{"compound": "TiCl₄* on Al-terminated Al₃Ti(110) precovered by C₂H₅* at 5.7 nm⁻²", "system": "slab cell with a surface area of 1.4 nm²", "method": "rev-vdW-DF2", "remark": "this method missed its lab check on clean surfaces", "surface binding energy of the adsorbate, E_b (negative if bound) [eV]": -0.37}